formula & symmetry & case & method & remark & result \\
\hline
NiAgCu3 & Imm2 & +3% biaxial strain in the (001) plane & DFT (PBEsol) & - & density of states within about 0.2 eV of the Fermi level 0.449 states/eV per atom; energy relative to the unstrained cell 12.83 meV/atom; mean in-plane stress, positive in tension 5.647 GPa \\
tetragonal Mn$_{3}$Pt$_{2}$ & P4/mmm & - & PET-OMat-S (machine-learned potential) & not the ground state & lowest optical phonon at the zone centre (negative if imaginary) 42.90 cm⁻¹ \\
rhombohedral Al$_{2}$InN$_{7}$Sc$_{4}$ & R3m & - & DFT (PBEsol) & - & long-wavelength refractive index (mean over directions) 2.962 \\
rhombohedral Au$_{3}$Mg$_{2}$Ni & R$\bar{3}$m & - & HSE06 hybrid DFT & without LO-TO splitting & highest zone-center phonon 274 cm-1 \\
orthorhombic AlCaNO & Pmc2$_{1}$ & - & DFT (PBEsol) & - & electron effective mass 0.35 m_e \\
monoclinic Ac$_{4}$N$_{2}$S$_{3}$ & C2/m & - & DFT (PBEsol) & - & lattice constant a 14.13 Å; lattice constant b 4.180 Å; lattice constant c 10.82 Å; density 7.013 g/cm³; mean distance to the nearest neighbour 2.596 Å; β of the conventional cell 130.1 ° \\
tetragonal O$_{4}$SiSr$_{2}$ & I4/mmm & - & MVS & - & electron effective mass 0.54 m_e \\
hexagonal HfMoS$_{2}$Te$_{2}$ & P$\bar{6}$m2 & - & r2SCAN+rVV10 & - & formation energy -0.98 eV/atom \\
tetragonal CGeSi$_{2}$ & P$\bar{4}$m2 & - & r2SCAN meta-GGA & - & lattice constant a 3.485 Å; lattice constant c 9.932 Å; density 3.876 g/cm³; mean distance to the nearest neighbour 2.109 Å; shortest distance from Ge to its first shell of neighbours 2.289 Å; longest distance from Ge to its first shell of neighbours 2.303 Å \\
LiGaSe2 & I-42d & - & WC & - & formation energy -0.88 eV/atom \\
FrAu$_2$CuSe$_2$ & C2/m & +2% strain along the [010] axis, no transverse cell relaxation & r2SCAN+D3(BJ)-ATM+SOC & - & calculated band gap 1.38 eV \\
orthorhombic CN$_{3}$NbZr$_{3}$ & Amm2 & - & HSE06 hybrid DFT & doubtful: the k-mesh, or the interpolation on it, may be too coarse & density of states within about 0.2 eV of the Fermi level 0.258 states/eV per atom \\
monoclinic Mg$_{5}$PbSe$_{6}$ & C2/m & - & HSE06 hybrid DFT & - & calculated smallest direct gap 3.191 eV; hole mass (harmonic mean over directions) 0.597 m_e \\
Pt9CdIn2 & P-3m1 & - & HISS & - & density of states within about 0.4 eV of the Fermi level 0.547 states/eV per atom \\
orthorhombic Ga$_{3}$La$_{4}$Ni & Pmm2 & - & PBEsol+DMFT & - & largest lasting moment of a d shell in the paramagnet 0.064 μB; largest instantaneous moment of a d shell 1.017 μB; mass enhancement of the quasiparticles 1.043 \\
hexagonal Ir$_{3}$Pt$_{3}$V$_{2}$ & P$\bar{6}$m2 & - & r2SCAN meta-GGA & - & formation energy -0.46 eV/atom \\